First-principles data

Calculations on Au4In7Sb (space group Amm2) with DFT-PBEsol yield a formation energy of -0.22 eV/atom.

Calculations on AuCu6 (space group R-3m) with PET-OMat-S (machine-learned potential) yield a formation energy of 0.05 eV/atom.

Calculations on CoLa2O6Ti (space group Fm-3m) with DFT-r2SCAN (remark: not the ground state; doubtful: it includes the strain energy of another functional's geometry) yield a formation energy of -3.09 eV/atom.

With MACE-MPA-0 (machine-learned potential), we obtain for a 2D sheet of cadmium monoxide a formation energy of -0.85 eV/atom.